Simulation summary

## am-HfO<sub>2</sub> with 6.7 F per nm² of surface, reaction Hf(NMe2)3* + F* + Ga(NMe2)3(g) → Hf(NMe2)4* + GaF(NMe2)2(g) at a top Hf atom (originally bonded to 5 F and 1 O), simulation cell with a 1.19 nm² cross-section parallel to the surface
rev-vdW-DF2//r²SCAN+rVV10 results
remark: not checked against measurements; a state may be metastable; one patch of a glass that a learned potential made; the surface is metastable, as it has a lower form
reaction energy of the ligand's uptake: 1.42 eV

## indium gallium zinc oxide [R3m], Be<sub>In</sub>, ordered structure, charge state -1, off-center Be, free-carrier scattering neglected, defect concentration 1 × 10²⁰ cm⁻³
HSE06 (partly with r²SCAN force constants) + T-matrix and Boltzmann transport results
remark: the same calculation in r2SCAN missed its lab check on dopants that give free carriers; the defect's scattering is probably a little low; the real, disordered material conducts heat much less well
average rate of phonon scattering by defects at 0.5 THz: 0.029 ns⁻¹
average rate of phonon scattering by defects at 1 THz: 0.43 ns⁻¹
average rate of phonon scattering by defects at 1.5 THz: 2.1 ns⁻¹
average rate of phonon scattering by defects at 2 THz: 6.3 ns⁻¹
average rate of phonon scattering by defects at 3 THz: 45 ns⁻¹
average rate of phonon scattering by defects at 4 THz: 94 ns⁻¹

## gaseous tBuSH, name: tert-butanethiol
B2GP-PLYP-D3(BJ)//ωB97X-D3(BJ) results
ionization energy without geometry relaxation: 8.96 eV
adiabatic ionisation energy: 8.85 eV

## reaction Ru(cod)(CO)3(g) + 19 N2O(g) → Ru(s) + 11 CO2(g) + 6 H2(g) + 19 N2(g), cod: 1,5-cyclooctadiene
RPBE//rev-vdW-DF2 results
remark: this method missed its lab check, putting depositions too far uphill
reaction energy from total electronic energies: -45.59 eV
reaction free energy at 200 °C with each gas at 1 bar: -58.18 eV
reaction free energy at 300 °C with each gas at 1 bar: -60.39 eV
reaction free energy at 400 °C with each gas at 1 bar: -62.66 eV

## gas-phase dissociative electron attachment e⁻ + SiH3Ph → SiH2Ph⁻ + H
ωB97M-V//ωB97X-D3(BJ) results
remark: not checked against measurements
thermodynamic threshold (T = 0 K): 2.32 eV

## Al(C<sub>2</sub>H<sub>5</sub>)F adspecies on the Al termination of RuAl(100)
rev-vdW-DF2 results
nearest surface Ru distance from adsorbate Al: 2.44 angstrom
shortest bond from adsorbate Al to surface Al: 2.68 angstrom
nearest surface Al distance from adsorbate F: 1.90 angstrom
adsorbate Al–C bond length: 1.97 angstrom
adsorbate C–H bond length: 1.10 angstrom
d_C–C of the adsorbed species: 1.53 angstrom

## the gas-phase oxidative addition IrH(CO)3 + NH3 → IrH2(NH2)(CO)3
ωB97X-D3(BJ) results
q<sub>Hirshfeld</sub>(Ir) in the first reactant: -0.10 e
R_N–H (reacting bond in reactant 2): 1.01 angstrom
MBO of the reacting N–H bond in reactant 2: 1.00
Hirshfeld charge on N in the second reactant: -0.33 e

## perovskite CaTiO3, (111) film at -2% biaxial strain, space group P21/c, pseudocubic axes a ≤ b ≤ c
GGA-PBEsol results
remark: the same calculation in r2SCAN+rVV10 missed its lab check; r2SCAN+rVV10 missed a lab check of how strain shifts anatase's soft mode
soft-mode frequency (E ∥ a): 91 cm-1
ω<sub>soft</sub> (E ∥ b): 89 cm-1
soft TO mode frequency for E ∥ c: 89 cm-1
soft-mode fraction of the ionic dielectric constant along a: 0.26
ratio of the soft-mode dielectric strength to the ionic permittivity along b: 0.44
soft-mode share of the c-axis lattice permittivity: 0.44

## monoclinic (P21/c) HfO<sub>2</sub> where Y and Ce occupy 6.25% and 3.12% of the cation sites and compensating vacancies occupy 1.56% of the O sites, fully relaxed, single Hf<sub>29</sub>Y<sub>2</sub>CeO<sub>63</sub> SQS
HSE06 on r²SCAN+rVV10 geometries results
remark: not checked against measurements
calculated band gap (counting any defect levels): 3.6 eV

## La-substituted GaN in the layered hexagonal phase, kept flat, with La at 16.7% cation-site occupancy, Ga<sub>40</sub>La<sub>8</sub>N<sub>48</sub> SQS supercell, one configuration, coherent with wurtzite (0001) at +2% biaxial strain
LDA results
remark: not checked against measurements
ΔE vs. wurtzite film: 387.0 meV per formula unit

## am-Ga<sub>2</sub>O<sub>3</sub>, Ga atom (neighbours O at 1.86, 1.92, 1.93 and 2.07 Å; H at 1.62 Å; nearest metal Ga at 2.95 Å; 1.62 Å from the defect) at an O vacancy holding one H (charge +1; as H on metal; the missing O was bonded to 3 Ga; nearest metals Ga at 1.7 Å, Ga at 2.0 Å, Ga at 2.0 Å, Ga at 2.9 Å and Ga at 3.1 Å)
r²SCAN results
remark: not checked against measurements; a learned potential made the glass; without the cell's charged background, about 0.2 eV higher per unit of positive charge; with the core hole its sign may differ
Ga 1s BE shift (initial state only) vs. mean Ga BE of the defect-free film: 0.41 eV
change in the atom's initial-state Ga 1s binding energy on introducing the defect: 0.41 eV

## hydroxylated monoclinic ZrO<sub>2</sub>(-111) (bridging OH density 4.5 nm⁻²), band of the bend of OH bonded to two Zr (one mode per cell) at the reacting site before the step O-H* + SiMe3(NMe2) → O-SiMe3* + HNMe2, cell covering 1.3 square nanometres
rev-vdW-DF2 results
remark: not checked against measurements
out-of-plane IR intensity per cell: 5.7 km/mol

## amorphous SiO2 with 4.1 Si-CH3 per nm², C atom (in C6H10; bonded to 2 H and 2 C; one of 2 alike) of reacted 3-hexyne (turned into C7H13 (with CH3 from the slab, on Si)), coverage 0.69 per nm²
r²SCAN ΔSCF on r²SCAN+rVV10 geometries results
remark: its lab check passed, but had no case like this; one small patch, and a learned potential made the glass; other products may be lower
C 1s BE (vs. E<sub>vac</sub> of the adsorbate-free surface, one-point calibration to experiment): 289.42 eV

## isolated neutral Ar–Bi atom pair, μ < 0 if Bi is δ−, lowest-energy electronic solution found
scalar-relativistic r²SCAN results
dipole moment with the atoms 1.3 Å apart: -4.46 D
dipole moment with the atoms 1.4 Å apart: -4.65 D
dipole moment with the atoms 1.5 Å apart: -4.63 D
dipole moment with the atoms 1.6 Å apart: -4.47 D
dipole moment with the atoms 1.8 Å apart: -3.94 D
dipole moment with the atoms 2 Å apart: -3.33 D

## single Mo adatom on the Cu_0.75Zn_0.25 top layer of Cu(111)
RPBE results
remark: not checked against measurements; the added element's arrangement is assumed
minimum activation energy for surface diffusion by hopping: 0.181 eV

## wurtzite AlN with Si on 6.25% of the cation sites and compensating vacancies on 2.08% of the cation sites, (0001) film at +2% biaxial strain, one quasi-random Al44Si3N48 cell
r²SCAN+rVV10 results
remark: not checked against measurements
ε<sub>⊥</sub>^S (static, E ⊥ c): 8.28
ε<sub>zz</sub> (static, z ∥ c) at constant strain: 9.73

## W [Im-3m], (7 7 -2) surface, unreconstructed, vicinal to (110)
LDA on rescaled PBEsol geometries results
remark: not checked against measurements
work function φ: 4.8 eV

## otherwise H-covered Si(001)-2×1 with its in-plane lattice constant strained by +1.5%, reaction Cl* + H* → HCl(g) (recombinative desorption) at neighbouring atoms of two dimers in one row (Si-Cl and Si-H), cell cross-section 2.44 nm² parallel to the surface
r²SCAN+rVV10 results
d(Cl–H) at the TS (bond formed): 1.35 angstrom
transition-state interatomic distance of the Si–H bond broken in the reaction: 2.19 angstrom
transition-state interatomic distance of the Si–Cl bond broken in the reaction: 3.35 angstrom
lower bound on the magnitude of the imaginary frequency at the transition state: 128 cm-1

## Y vacancy on CrB-structured YSi(110) with Si termination, ideal bulk truncation, energetically most favorable termination
RPBE results
remark: not checked against measurements; its lowest form is 2 × Si vacancy plus Y vacancy plus 2 × Si adatom; a lower form of the defect may exist; uses lower magnetic states in which it wasn't relaxed; this ideal face wouldn't be stable in equilibrium
effective formation energy with chemical potentials set by the stoichiometric bulk crystal at 300 °C: 1.66 eV

## surface reaction CH<sub>3</sub>CH* + O* ⟶ CH<sub>3</sub>C* + OH* on the Mo(111) slab
RPBE//rev-vdW-DF2 results
E<sub>a</sub> relative to separately adsorbed reactants: 0.82 eV

## pristine TiN(100), reaction MoF6 → MoF6* (between the inhibitors) at a full inhibitor layer of butylphosphonic acid (bound by BuPO3H2 → PC4H10O3* + ½ H2; 5.6 per nm²), less one molecule per cell,, in-plane cell area 1.78 nm², pressure of the gas 10 Pa
transition-state theory on r²SCAN+rVV10 results
remark: not checked against measurements; from a constrained structure, not a true saddle; the adsorbed precursor is ionized, so this holds only at about one per cell; the top may be a constrained point on the way into the layer; with estimated vibrations
log10 of the forward prefactor in s⁻¹ at 400 °C, with the adsorbed state as the initial state: 12.2
lg(k/s⁻¹) for the reaction starting from the adsorbed state, 400 °C: 10.7

## gaseous ScCp2(SMe)
PBE0-D3(BJ) results
shortest centre–ligand Sc–C bond length: 2.448 angstrom
upper end of the range of central Sc to ligand C distances: 2.465 angstrom
d(Sc-S), centre to ligand: 2.427 angstrom
central Sc atomic charge from intrinsic atomic orbitals: 1.21 e
Bader charge of the central Sc atom: 1.80 e

## F/NH-terminated amorphous Si<sub>3</sub>N<sub>4</sub> (4.3 F nm⁻², 4.3 NH nm⁻²), full inhibitor layer of butanethiol (bound by BuSH → C4H9S* + H*, opening a bond of the surface), 1.16 nm² surface unit cell, packing density 1.7 molecules/nm²
r²SCAN+rVV10 results
remark: one patch of a glass that a learned potential made; sensitive to the site; the slab has a lower form; this layer may not form
slab highest occupied molecular orbital (HOMO) energy, E − E<sub>vac</sub>: -5.64 eV
lowest unoccupied level of the slab relative to vacuum: -1.24 eV

## SiOCN glass (H atomic fraction 11%, model stoichiometry Si<sub>40</sub>O<sub>40</sub>N<sub>18</sub>C<sub>10</sub>H<sub>14</sub>), reaction Si-O + H2O → Si-OH + H-O of one molecule with one Si-O bond, product structure, for one Si–O bond (1.65 Å, Si–O–Si angle 134°) chosen for a low-lying TS, with 2 O and 2 N around the attacked Si and 2 Si around the leaving O
r²SCAN+rVV10 results
remark: the glass is a bond-switching model
distance between the attacked Si and the leaving O: 2.66 angstrom
interatomic distance from the attacked Si center to the O of the reacting molecule: 1.65 angstrom
interatomic distance between the reacting molecule's O and the migrating H: 3.17 angstrom
r(leaving O···transferred H): 0.97 angstrom

## complex of added fluorine and a trivalent carbon center (back-bonded to three Si) near the interface in structural model 3 of SiO<sub>2</sub>-covered polar-face 4H-SiC, in the 4H-SiC, 0.9 Å away from interface 2 with SiO<sub>2</sub>, C face (000-1)
HSE results
remark: one site in one model
spin-only total magnetic moment of the supercell, charge state 0: 0.00 μ_B
shortest bond length of the F atom, to C, charge state 0: 1.427 angstrom
q<sub>IAO</sub>(F), charge state 0: -0.32 e

## fcc iridium (111) junction containing 3.5 carbon atoms per square nanometre at the interface, bottom layer named first, in-plane close-packed rows parallel, upper lead aligned with lower lead
PBEsol with spin–orbit coupling + Landauer transport results
remark: the same calculation in r2SCAN missed its lab check on sharp joins of pure metals; an idealized interface
Sharvin-corrected specific resistance: 0.178 fΩ m²
average electron reflection coefficient: 24.3 %
Landauer conductance divided by cross-sectional area: 1.370 ×10¹⁵ S/m²

## (111) SrTiO<sub>3</sub>/LaAlO<sub>3</sub> perovskite SL, layers 1 and 1 cation planes thick, unstressed I-4 cell, pseudo-cubic axes ordered a ≤ b ≤ c, one domain at 0 K, strain held fixed
LDA results
remark: the same calculation in r2SCAN+rVV10 missed its lab check; a very soft mode makes the permittivity uncertain normal to the layers; omits the quantum motion that keeps real SrTiO3 non-polar
orientationally averaged static dielectric constant: 39.6
out-of-plane static dielectric constant: 39.6
a-axis static dielectric constant: 44.5
ε<sub>b</sub>(0): 44.5
c-axis static κ: 29.7

## 4H-silicon carbide [P6<sub>3</sub>mc], F<sub>C</sub>, 4H polytype, charge +2, spin 1/2, on the quasi-cubic site of C, about Cs symmetry, nucleus: Si with 4 C at 1.87 to 1.89 Å, 3.08 Å from the atom with the most spin
r²SCAN on HSE06 geometries results
remark: this charge is never the stable one; the isotropic part lacks core polarization
isotropic HFCC of ²⁹Si: -27.0 MHz
silicon-29 dipolar hyperfine coupling constant (A∥ − A<sub>iso</sub>)/2: -0.77 MHz

## amorphous In-Ga-Zn-O (In:Ga:Zn = 1:4:1), O atom (bonded to 3 Ga; 2.90 Å from the defect) at an O vacancy holding one H (charge +1; as H on metal; the missing O was bonded to 3 Ga; nearest metals Ga at 1.8 Å, Ga at 2.0 Å, Ga at 2.1 Å, Ga at 2.8 Å and Ga at 3.4 Å)
LAK on r²SCAN geometries results
remark: such values missed their lab check; a learned potential made the glass
oxygen-17 quadrupolar coupling C_Q: 5.70 MHz

## gaseous Al(iPr)Cl2
PBE0-D3(BJ) results
d(Al-C), centre to ligand: 1.950 angstrom
d(Al-Cl), centre to ligand: 2.093 angstrom
central Al atomic charge from intrinsic atomic orbitals: 1.04 e
Bader charge of the central Al atom: 2.32 e

## pristine MgO(100), S atom (in SH; bonded to H, and to Mg of the surface; accepting an H bond from O) of reacted H2S (split into SH (on Mg) and H (on O)), 0.71 nm⁻² coverage
HSE06 ΔSCF on r²SCAN+rVV10 geometries results
remark: its lab check passed, but had no case like this; other products may be lower
S 2p3/2 BE (vs. E<sub>vac</sub> of the adsorbate-free surface, one-point calibration to experiment): 165.53 eV

## platinum [Fm-3m], N<sub>i</sub>, P_N<sub>2</sub> = 1 bar, solid solution only, compounds not considered
RPBE on rescaled r²SCAN geometries results
remark: the same calculation in r2SCAN missed its lab check on heats of solution; run without spin, though r2SCAN would give the crystal moments
log₁₀ c<sub>eq</sub> (dissolved N atoms per host atom, T = 100 °C): -35.6
log₁₀ c<sub>eq</sub> (dissolved N atoms per host atom, T = 400 °C): -21.7
log₁₀ c<sub>eq</sub> (dissolved N atoms per host atom, T = 800 °C): -15.2